Computed values

r2SCAN+rVV10 predicts that Y2Te2Se [Ibam, #72] (remark: has imaginary modes; may be too low, without LO-TO splitting) has a maximum phonon frequency of 236 cm^-1.
r2SCAN meta-GGA gives cubic KY3F10 a maximum phonon frequency of 556 cm^-1, a highest longitudinal-optic mode frequency at the Brillouin zone centre of 556 cm^-1, an average phonon frequency ⟨ω⟩ of 252 cm^-1, a Debye temperature θ_D from the average phonon frequency of 484 K, a largest gap in the phonon spectrum of 60 cm^-1 and a ZPVE of 46.9 meV per atom.
r2SCAN meta-GGA gives YNiGa4 [Cmcm, #63] a maximum phonon frequency of 281 cm^-1, an average phonon frequency ⟨ω⟩ of 151 cm^-1, a Debye temperature θ_D from the average phonon frequency of 289 K, a largest gap in the phonon spectrum of 0 cm^-1, a ZPVE of 28.0 meV per atom and a heat capacity per unit mass at constant volume and 298 K of 0.334 J/g·K.
r2SCAN+rVV10 gives CsSm2CuSe4 [Cmcm] a maximum phonon frequency of 214 cm^-1, a highest longitudinal-optic mode frequency at the Brillouin zone centre of 214 cm^-1, an average phonon frequency ⟨ω⟩ of 118 cm^-1, a Debye temperature θ_D from the average phonon frequency of 227 K, a largest gap in the phonon spectrum of 0 cm^-1 and a ZPVE of 22.0 meV per atom.
r2SCAN+rVV10 gives CuIn4AlSe8 [P-42m] a maximum phonon frequency of 373 cm^-1, a highest longitudinal-optic mode frequency at the Brillouin zone centre of 372 cm^-1, an average phonon frequency ⟨ω⟩ of 148 cm^-1, a Debye temperature θ_D from the average phonon frequency of 284 K, a largest gap in the phonon spectrum of 69 cm^-1 and a ZPVE of 27.6 meV per atom.
r2SCAN+rVV10 predicts that tantalum trisulfide [C2/m, #12] has a maximum phonon frequency of 501 cm^-1, an average phonon frequency ⟨ω⟩ of 253 cm^-1, a Debye temperature θ_D from the average phonon frequency of 485 K, a largest gap in the phonon spectrum of 61 cm^-1, a ZPVE of 47.0 meV per atom and a heat capacity per unit mass at constant volume and 298 K of 0.313 J/g·K.
r2SCAN meta-GGA predicts that Ba2PtTiO6 [Fm-3m, #225] has a maximum phonon frequency of 749 cm^-1, an average phonon frequency ⟨ω⟩ of 311 cm^-1, a Debye temperature θ_D from the average phonon frequency of 597 K, a largest gap in the phonon spectrum of 54 cm^-1, a ZPVE of 57.8 meV per atom and a heat capacity per unit mass at constant volume and 298 K of 0.330 J/g·K.
r2SCAN+U gives Zr2MoO6 [P-1, #2] a maximum phonon frequency of 779 cm^-1, an average phonon frequency ⟨ω⟩ of 377 cm^-1, a Debye temperature θ_D from the average phonon frequency of 724 K, a largest gap in the phonon spectrum of 13 cm^-1, a ZPVE of 70.2 meV per atom and a heat capacity per unit mass at constant volume and 298 K of 0.450 J/g·K.